DFT results

Task: estimate the LDA+U result for Pb2MnWO6 [C2/m] (spins up-up-down).
Answer: largest spin moment on one atom 4.116 μB and energy relative to the parallel start -10.61 meV per Mn atom

Q: What does LC-ωPBE give for NaCrS2 [P-3m1] (on the lattice of NaRhS2)?
A: The largest spin moment on one atom is 3.007 μB.
In experiments on unstrained NaCrS2 (R-3m), the ordered moment is 2.48 μB (for Cr, powder neutron diffraction).

Q: What does HSE06 give for Ca2MnO3 [Immm] (+3.6% uniaxial strain along [010], other dimensions held)?
A: The largest spin moment on one atom is 4.566 μB.

Q: What does mBJ give for C10H14FeN4O12 [P-1] (at 8 GPa) (remark: doubtful: the run may have ended in a false, metastable or unconverged electronic or spin state)?
A: The largest spin moment on one atom is 1.901 μB.

Q: What does LDA (VWN) give for RbErS2 [R-3m]?
A: The largest spin moment on one atom is 2.691 μB.

Q: What does r2SCAN+D3(BJ) give for C36H22Br3N10 [P-1]?
A: The largest spin moment on one atom is 0.086 μB.

Task: estimate the LDA result for VOF2 [Imm2] (spins up-up-down-down).
Answer: largest spin moment on one atom 0.996 μB and energy relative to the parallel start -0.509 meV per V atom

Task: estimate the HSE06+D3(BJ) result for VO2 [Fmm2] (on the lattice of TaO2).
Answer: largest spin moment on one atom 0.966 μB